Calculated properties

Cd2Zn3S2Se3 in Imm2, Sb_Zn (next to 2 S and 2 Se), 1/9 substitution
functional: PBEsol+D3(BJ)
remark: doubtful: it includes the strain energy of another functional's geometry
substitution energy E_sub: 2.93 eV

Mg3Au2In in Pmc21, Zn_In, 1/4 substitution
functional: HISS
N(E) within ~0.4 eV of E_F: 0.234 states/eV per atom

1T-HfTe2 in P-3m1, Sn substituting for Te, 1 in 18
functional: MS0
N(E) within ~0.4 eV of E_F: 0.334 states/eV per atom

Hf3Zr3MnSn2 in P-62m
functional: LDA
N(E) within ~0.4 eV of E_F: 1.028 states/eV per atom

Ru4Al3B2 in P4/mmm, C_i^0, 36-atom cell, chemical potentials of the pure elements
functional: HSE06
remark: doubtful: it includes the strain energy of another functional's geometry
ΔE_f: 2.78 eV

Ruddlesden-Popper Ba2ZrO4, Ir_Zr, 1/5 substitution
functional: HSE06
remark: doubtful: it includes the strain energy of another functional's geometry
substitution energy E_sub: 8.39 eV

BaFe2P2O8 in R-3
functional: CHGNet 0.3.0 (machine-learned potential)
volume per atom: 13.0 Å3/atom

Ta3C2 in R-3c, (10-11) surface plane, 9.0 Å slab
functional: HSE03
N(E) within ~0.2 eV of E_F: 0.424 states/eV per atom

Y4Zr3O12 in P-1, vanadium substituting for Zr (site 2 of 2), 1/6 substitution
functional: r2SCAN
substitution energy E_sub: 4.01 eV

Ta5NbC6 in P-3m1, B_i^0, 48-atom cell, chemical potentials of the pure elements
functional: r2SCAN+SOC
remark: doubtful: it includes the strain energy of another functional's geometry
ΔE_f: 3.56 eV

ZrSe2Br2 in C2/m, Se_i^0, 30-atom cell, chemical potentials of the pure elements
functional: rVV10
ΔE_f: 1.00 eV

Ti6PdSb2 in P31m, V_Ti^0 (13-fold site), simulation box of 27 atoms
functional: r2SCAN-L
N(E) within ~0.4 eV of E_F: 1.054 states/eV per atom

SrCu3Ge2 in C2/m, (110) surface plane, 11.6 Å slab
functional: PET-OMAD-S (machine-learned potential)
surface formation energy: 1.07 J/m²

CoCuInBi in Pmc21, (110) surface, 6.4 Å film
functional: PBEsol+SOC
N(E) within ~0.2 eV of E_F: 0.841 states/eV per atom
largest local magnetic moment (spin contribution): 1.143 μ_B
maximum absolute local orbital moment: 0.118 μ_B

Fe5CoGe6 in P2/m, neutral Fe-on-Ge antisite (next to 6 Fe), 24-atom cell
functional: HSE06
N(E) within ~0.4 eV of E_F: 0.315 states/eV per atom
spin polarization ratio near the Fermi energy: 0.96 %
net spin magnetisation per cell: 32.58 μ_B
largest local magnetic moment (spin contribution): 3.331 μ_B

Mn2IrAl in F-43m, (110) surface plane, 8.3 Å slab
functional: HSE06
magnetization M: 2.14 μ_B/atom